DFT results

compound	symmetry	system	method	γ_surf [J m-2]
manganese boride Mn3B4	Immm	(001) slab, terminated by Mn over B	r2SCAN	2.36
Pt8Al21 intermetallic	I4_1/a	(101) slab, terminated by Al over PtAl3, Pt, Al, PtAl and 4 Al	r2SCAN	1.50
potassium palladium arsenide K2PdAs2	Cmcm	(110) slab, terminated by K over As	r²SCAN+rVV10	0.36
two-layer pseudowollastonite (calcium metasilicate)	-	(11-1) slab, terminated by Ca over O, SiO, O and Ca	r2SCAN	0.94
PSe	P21/c	(001) surface, ending in P over Se	r²SCAN+rVV10	0.14
Au4Ga intermetallic	Cmmm	(010) slab, terminated by 2 Au over Ga	r2SCAN	0.64
tantalum nickel phosphide Ta5Ni4P4	I4/m	(100) slab, terminated by P over Ta	r2SCAN	2.49
Nd(NH2SO3)3·2H2O (01-1) surface	P-1	terminated by O (out of HO) over H, H (out of HO) and HSO	r²SCAN+rVV10	0.39
Sr2Al	C2/m	(100) surface, ending in Sr over Sr and Al	r2SCAN	0.31
orthorhombic lithium superoxide (101) surface	-	terminated by O over Li	r2SCAN	0.26
γ′-Pt3Al (111) surface	-	terminated by Pt3Al over Pt3Al	r2SCAN	1.78
PuS	R-3m	(0001) surface, ending in half a plane of Pu over S	r2SCAN	1.60
C4H4BrCsN2O3 (001) surface	P2_1/c	terminated by H over O	r²SCAN+rVV10	0.26
lanthanum tantalum oxide La5Ta2O12	C2/m	(11-2) slab, terminated by O over TaO4	r2SCAN	0.72
kutnohorite CaMn(CO3)2 (01-12) surface	-	terminated by half a plane of O over half a plane of C2O2, half a plane of O and CaMn	r²SCAN+U	0.67
Hf4AlSi4	C2/m	(001) surface, ending in half a plane of Al over HfSi	r2SCAN	1.59